First-principles data

RPBE ΔSCF on r2SCAN+rVV10 geometries predicts that a surface Ru atom (bonded to O and 9 Ru, and to Sn of the adsorbate; 1.1 Å below the adsorbate-free surface's top heavy atom; one of 2 alike) beside reacted Sn(NMe2)4 (split into C6H18N3Sn (on Ru) and C2H6N (on Ru)) on Ru(0001) surface with a 1/4 ML p(2×2) oxygen adlayer in hcp hollow sites (adsorption density 0.99 nm⁻²) (remark: its lab check passed, but had no case like this; other products may be lower) has a core-level Ru 3d5/2 binding energy (from the Fermi level, calibrated to one measured line) of 279.95 eV and a core-level Ru 3d5/2 binding-energy shift (relative to the substrate's own line) of -0.05 eV.